At the r²SCAN+rVV10 level, the ML α-In2Se3 (octahedral In down)/AuIn2 (111) interface shows an unrelaxed work of adhesion of 0.606 J/m², an interfacial spacing of 2.523 Å, a contact work function of 4.233 eV and a vacuum level shift on adding the 2D layer of -0.401 eV.
At the r²SCAN+rVV10 level, monolayer phosphorene on Ru(10-11) (remark: the sheet didn't stay whole) shows an unrelaxed work of adhesion of 4.820 J/m², an interfacial spacing of 1.676 Å, a contact work function of 5.109 eV and a vacuum level shift on adding the 2D layer of -0.685 eV.
According to r²SCAN+rVV10, the ML PtS2/Mo (110) interface has an unrelaxed work of adhesion of 2.280 J/m², an interfacial spacing of 2.186 Å, a contact work function of 4.796 eV and a vacuum level shift on adding the 2D layer of 0.555 eV.
According to r²SCAN+rVV10, the ML MoSe2/Re (0001) interface has an unrelaxed work of adhesion of 1.367 J/m², an interfacial spacing of 2.519 Å, a contact work function of 5.059 eV and a vacuum level shift on adding the 2D layer of -0.628 eV.
According to r²SCAN+rVV10, the ML MoTe2/Bi (01-12) interface has an unrelaxed work of adhesion of 0.356 J/m², a contact work function of 4.155 eV and a vacuum level shift on adding the 2D layer of 0.038 eV.
According to r²SCAN+rVV10, the ML InSe/TiN (110) interface (remark: the sheet didn't stay whole) has an unrelaxed work of adhesion of 2.216 J/m², an interfacial spacing of 2.424 Å, a contact work function of 3.066 eV and a vacuum level shift on adding the 2D layer of 1.719 eV.
According to r²SCAN+rVV10, monolayer MoSe2 on TaN(110) has an unrelaxed work of adhesion of 1.434 J/m², an interfacial spacing of 2.569 Å, a contact work function of 4.380 eV and a vacuum level shift on adding the 2D layer of -0.008 eV.
At the r²SCAN+rVV10 level, monolayer WSe2 on Pb(110) shows an unrelaxed work of adhesion of 0.407 J/m², an interfacial spacing of 3.101 Å, a contact work function of 3.759 eV and a vacuum level shift on adding the 2D layer of 0.303 eV.